First-principles data

We ran RPBE on a 5-atom Mo cluster on the bare TiN(100) surface (lowest form found, unreacted with the surface) (remark: the same calculation in r2SCAN+rVV10 missed its lab check) and found that its binding energy per atom against isolated adatoms (positive if bound) is 2.07 eV, its energy to detach one atom as an isolated adatom is 2.33 eV, its energy per atom relative to the bulk metal is 1.89 eV, its binding energy per atom against free atoms (positive if bound) is 3.76 eV and its energy to split into adsorbed clusters of 3 and 2 atoms is 3.19 eV.
We ran DFT-PBEsol on 2-atom Ir cluster supported on α-cristobalite SiO2(101) with a single-silanol density of 4.9 nm⁻² (lowest form found, unreacted with the surface) (remark: the same calculation in r2SCAN+rVV10 missed its lab check; may include a change of the surface itself; rests on an intact structure that is metastable against reacting with the surface; a cluster changed between flat and heaped in this method; the flat form isn't level) and found that its binding energy per atom against isolated adatoms (positive if bound) is 1.28 eV and its energy to detach one atom as an isolated adatom is 2.57 eV.
When a 4-atom Sb cluster on Si(111), with one CH3 on each top Si atom (lowest form found, unreacted with the surface) is calculated with DFT-PBEsol (remark: the same calculation in r2SCAN+rVV10 missed its lab check), the binding energy per atom against isolated adatoms (positive if bound) is 2.60 eV, the binding energy per atom against free atoms (positive if bound) is 2.65 eV and the energy to split into adsorbed clusters of 2 and 2 atoms is 3.44 eV.
We ran DFT-PBEsol on Sn_4 on clean α-Al2O3(0001) (lowest form found, unreacted with the surface) (remark: the same calculation in r2SCAN+rVV10 missed its lab check; the flat form isn't level) and found that its binding energy per atom against isolated adatoms (positive if bound) is 1.11 eV, its energy to detach one atom as an isolated adatom is 1.51 eV and its energy to split into adsorbed clusters of 2 and 2 atoms is 2.23 eV.
We ran DFT-PBEsol on aluminum cluster containing 6 atoms, supported on ruthenium(0001) (lowest form found, unreacted with the surface) (remark: the same calculation in r2SCAN+rVV10 missed its lab check; a much lower form may have been missed; a larger cell may hold a lower, longer shape) and found that its binding energy per atom against isolated adatoms (positive if bound) is 0.28 eV, its energy to detach one atom as an isolated adatom is 0.61 eV, its energy per atom relative to the bulk metal is -0.97 eV, its binding energy per atom against free atoms (positive if bound) is 4.78 eV, its energy to split into adsorbed clusters of 4 and 2 atoms is 1.02 eV and its energy to split into adsorbed clusters of 3 and 3 atoms is 0.66 eV.